Simulation summary

BiMgF5 (Immm) by r2SCAN shifted to the HSE06 gap → onset of direct absorption at 1 per μm 5.38 eV, calculated onset above band gap 0.55 eV, onset of direct absorption at 10 per μm 6.05 eV, direct absorption at 589 nm 0.00 per μm, efficiency of an ideal solar cell 0.5 μm thick by direct absorption 0.0 %
SrAgRbCl4 (P21/m) by r2SCAN+rVV10 shifted to the HSE06 gap → onset of direct absorption at 1 per μm 4.99 eV, calculated onset above band gap 0.34 eV, onset of direct absorption at 10 per μm 6.33 eV, direct absorption at 589 nm 0.00 per μm, efficiency of an ideal solar cell 0.5 μm thick by direct absorption 0.0 %
Na2Pb(BO3)2 (R-3) by r2SCAN shifted to the HSE06 gap → onset of direct absorption at 1 per μm 3.90 eV, calculated onset above band gap 0.73 eV, onset of direct absorption at 10 per μm 4.24 eV, direct absorption at 589 nm 0.00 per μm, efficiency of an ideal solar cell 0.5 μm thick by direct absorption 0.1 %
InScS3 (P21/m) by r2SCAN+rVV10 shifted to the HSE06 gap → onset of direct absorption at 1 per μm 3.09 eV, calculated onset above band gap 0.34 eV, onset of direct absorption at 10 per μm 3.47 eV, direct absorption at 589 nm 0.00 per μm, efficiency of an ideal solar cell 0.5 μm thick by direct absorption 4.1 %